Computed values

rev-vdW-DF2 predicts that AlGaSe3 [Cmc21] has an electron effective mass of 0.13 m₀.

PBEsol gives CuK3S2 [I41/amd] an electron effective mass of 0.41 m₀.

LDA predicts that Ba2Br6KTl [R3] has an electron effective mass of 1.18 m₀.

r²SCAN+D3(BJ) predicts that S4Se2TiZr2 [P3m1] (remark: doubtful: the gap is so narrow that the bands may be inverted) has an electron effective mass of 0.51 m₀.

r²SCAN+rVV10 predicts that FeLa2LiO6 [R-3] (-2% biaxial strain in the (11-20) plane) (remark: not the ground state; doubtful) has an electron effective mass of 1.40 m₀.

PBEsol predicts that tetragonal scheelite bismuth vanadium tetraoxide (+1.6% biaxial strain in the (001) plane, other dimensions held) has an electron effective mass of 1.10 m₀.

mBJ predicts that corundum-type diindium trioxide has an electron effective mass of 0.28 m₀. Measurements on In2O3 (Ia-3) find an electron mass of 0.3 m_e (density-of-states).

LAK predicts that carbon dioxide-I (at 6 GPa) has an electron effective mass of 0.73 m₀.

LDA gives CuMgRbTe2 [I-4m2] (+3% uniaxial strain along [110]) an electron effective mass of 0.15 m₀.

HSE06 gives CoO2Rb [P63/mmc] an electron effective mass of 1.24 m₀.

r2SCAN predicts that Na2SSe3Ta2 [P3m1] has an electron effective mass of 0.51 m₀.

PBEsol predicts that B2GaO6Y [R-3] has an electron effective mass of 0.66 m₀.

r²SCAN+D3(BJ) predicts that C6H6Se4 [P21] has an electron effective mass of 2.19 m₀.

r²SCAN+D3(BJ) predicts that C22Br14 [C2/m] has an electron effective mass of 1.20 m₀.

TM gives CoSb2-type iridium dinitride (-1.5% biaxial strain in the (100) plane) an electron effective mass of 1.65 m₀.

r²SCAN+D3(BJ) gives As7O12Sb [P1] an electron effective mass of 1.43 m₀.

HSE06 predicts that LaTaO4 (lanthanum orthotantalate) [Pbca] (+2.4% biaxial strain in the (001) plane, other dimensions held) has an electron effective mass of 0.79 m₀.

TASK predicts that C6H2Br2N2O [P212121] has an electron effective mass of 5.11 m₀.

mBEEF gives GaSbO4 (gallium antimonate) [Pnc2] (remark: doubtful) an electron effective mass of 0.23 m₀.

HSE06+D3 predicts that C10H14O4Pt [P-1] (-1.6% biaxial strain in the (001) plane) has an electron effective mass of 2.21 m₀.

r²SCAN+D3(BJ) predicts that F6PaRb [Cmme] (at 2.5 GPa) (remark: doubtful) has an electron effective mass of 6.73 m₀.

PBEsol predicts that ordered Mg0.75Zn0.25O [Cmmm] (on the lattice of Mg3MnO4) has an electron effective mass of 0.29 m₀.

r2SCAN gives Ba3Bi4Sc2 [C2/m] an electron effective mass of 1.22 m₀.

revTPSS predicts that InO4ScZn [R3m] (+2% biaxial strain in the (0001) plane) has an electron effective mass of 0.24 m₀.